r2SCAN gives an additional yttrium atom in the amorphous Ta36Si14N50 matrix (relaxed from the largest voids, mean over sites) (remark: this method missed its lab check; a learned potential made the glass; the glass settled further at some sites; other atoms move most in some hops; an estimate, as the glass settled further at some sites; single hops understate the barrier to diffusion) a solution energy at the transition state of the lowest-barrier hop (bulk Y reference) of 0.67 eV.
HSE06-D3(BJ) on r2SCAN+rVV10 geometries predicts that a bilayer of WSiGeN4 (N-Ge-N-W-N-Si-N from the bottom) on WSiGeN4 (N-Si-N-W-N-Ge-N from the bottom) midway between AbBcBbA BaAcAaB and AbBcBbA CbBaBbC stacking (sites lettered from the bottom, anions in capitals) (remark: not checked against measurements; sensitive to the layer spacing, which this method didn't relax) has an energy of this stacking minus that of AbBcBbA BaAcAaB stacking of 46.09 meV per unit cell.
HSE06 (partly with r2SCAN force constants) + T-matrix and Boltzmann transport gives an interstitial cobalt atom in 4H-carborundum (4H polytype, charge +1, 2 unpaired electrons, no free-carrier scattering, 1e20 defects/cm³) (remark: the same calculation in r2SCAN missed its lab check on dopants that give free carriers; the defect's scattering is probably a little low; leaves out scattering by the defect's spin or reorientation) a mean defect-induced phonon scattering rate at 2 THz of 0.39 ns⁻¹, a mean defect-induced phonon scattering rate at 3 THz of 2.6 ns⁻¹, a mean defect-induced phonon scattering rate at 4 THz of 15 ns⁻¹, a mean defect-induced phonon scattering rate at 6 THz of 190 ns⁻¹, a mean defect-induced phonon scattering rate at 8 THz of 88 ns⁻¹ and a mean defect-induced phonon scattering rate at 12 THz of 110 ns⁻¹.
PBEsol gives W in Pm-3n (A15 structure, in shear on (001) along [110], other stresses relaxed) (remark: not checked against measurements; in r2SCAN an instability sets in before the peak) an engineering shear strain γm corresponding to the stress maximum of 42 %.
r2SCAN gives Be migration by the vacancy mechanism in Ti2AlN in P63/mmc (on Al's site, paired with a vacancy of Al) (remark: not checked against measurements) a binding energy of the solute–vacancy pair (positive values mean binding) of -0.02 eV.
r2SCAN predicts that one impact of a neutral 50 eV Ar atom on free monolayer of h-BN (incident at 75° from the normal, on a line that passes 1.75 Å from N at the top and 1.78 Å from B at the top, slab at 0 K, at the moment of the greatest force on the projectile) (remark: not checked against measurements; one trajectory, not a mean) has a PE vs. resting slab + distant projectile of 2.91 eV.
PBE0-D3(BJ)/SMD//B3LYP-D4 gives Si–O bond cleavage in water of the SiON model cluster Si(NH2)2(OH)–OSiH3 by HF with added HCl (3 further explicit waters, etchant at 1 mol/L, its parts already together, associative path) (remark: this method missed its lab check) a Gibbs energy change from the isolated reactants to the fourth transition state (silicon–oxygen bond formation) at 25 °C of -79.1 kJ/mol, a ΔG_IM4 relative to the sum of the isolated reactants (adduct, T = 25 °C) of -95.9 kJ/mol, a ΔG(INT5, adduct) at 25 °C relative to separated reactants of -81.2 kJ/mol, a G_rel of intermediate 6 (adduct, 25 °C, zero at isolated reactants) of -70.3 kJ/mol, a ΔG of the seventh saddle point relative to separated reactants, breaking of the Si-O bond, 25 °C of -62.9 kJ/mol and a Gibbs free energy change from the separated reactants to the product complex at 25 °C of -98.5 kJ/mol.
r2SCAN+rVV10 with HSE06 band edges gives bismuth-site lithium in BiSbTe3 in P2/m (an ordered alloy) (remark: a further charge may be stable; this method missed its lab check) a highest thermodynamically stable charge state of 0.00 e and a lowest stable charge state q of -2 e.
r2SCAN+rVV10 gives the reaction SiH4(g) → SiH3* + H* (dissociative adsorption; SiH3 goes to the In atom and H to the N atom) at two top atoms that face each other across a trough (bare In and bare N) on clean InN(10-10) (1.61 nm² cell) (remark: this method missed its lab check on barriers; a lower path may exist; other bonds change too; the product isn't quite the equation's) a reverse activation energy of 1.01 eV.
rev-vdW-DF2 gives Ge_1 on clean AlN(10-10) (remark: not checked against measurements) an energy of adsorption from the free atom (negative for stable adsorption) of -3.000 eV.
rev-vdW-DF2 gives a SnSSe (S-Sn-Se from the bottom) on PtSe2 bilayer with both layers on AbC sites (sites lettered from the bottom, anions in capitals, strained to a common lattice) (remark: not checked against measurements) a valence band maximum with respect to the top-surface vacuum level of -5.432 eV and a conduction-band minimum (CBM) measured from the upper-surface vacuum level of -5.236 eV.
HSE06 gives defect complex of an oxygen vacancy and an added sulfur atom near the a-HfO2/a-In2O3 heterointerface (0.0 Å into the amorphous HfO2 from interface 1) (remark: one site in one model; the defect moves or rebonds away from this site; its depth differs with its charge) a net spin magnetic moment in charge state +4 of 0.00 Bohr magnetons, a nearest-neighbor distance of the S atom, to O, charge state +4 of 1.569 Å and an atomic charge of S in the intrinsic atomic orbital basis, charge state +4 of 0.98 e.
r2SCAN+rVV10 gives the reaction SiHCl* → SiCl* + H* (decomposition of an adsorbed fragment; the group's H moves to a surface Ge atom that is bonded to its site) bridging neighbouring atoms of two dimers in one row (Si and Si) on otherwise clean pseudomorphic Si0.5Ge0.5(001)-2×1 on Si (−2.0% in-plane strain) (2.36 nm² cell) (remark: not checked against measurements; one random arrangement of the alloy; the reference surface relaxed to a lower form) a reaction energy ΔE of 0.24 eV and a ΔEr (product at best site found) of -0.13 eV.
transition-state theory with Eckart tunneling on PBE0-D3(BJ)//ωB97X-D3(BJ) predicts that the homogeneous gas reaction in which InH2(CH3) and SiH4 swap ligands to yield InH3 and SiH3CH3 (remark: not checked against measurements) has a log10 of the bimolecular rate constant in cm³/(molecule·s) at 100 °C (high-pressure limit) of -30.1, a log10 of the bimolecular rate constant in cm³/(molecule·s) at 200 °C (high-pressure limit) of -26.5, a log10 of the bimolecular rate constant in cm³/(molecule·s) at 300 °C (high-pressure limit) of -24.2 and a log10 of the bimolecular rate constant in cm³/(molecule·s) at 400 °C (high-pressure limit) of -22.5.
HSE06 predicts that Mg on Hf's site next to Ti on Hf's site in HfZrO4 in Pc (polar orthorhombic phase, Hf and Zr in alternate (001) planes, charge -1, spin 1/2, about C1 symmetry, nucleus: Ti with 7 O at 1.78 to 2.57 Å, part of the defect, 3.8 Å from the atom with the most spin) (remark: not checked against measurements; this charge is never the stable one) has a ⁴⁷Ti quadrupolar coupling constant of -31.3 MHz and a quadrupolar asymmetry parameter ηQ of 0.78.
r2SCAN gives Be on C's site next to Be on C's site in C in Fd-3m (in its lowest form at each charge) a trap level Et − Ev (1−/2−) of 1.43 eV, a ∂(ε(-1/-2) − E_VBM)/∂P of 3 meV/GPa and a d(EC − ET)/dp, -1/-2 level of 2 meV/GPa.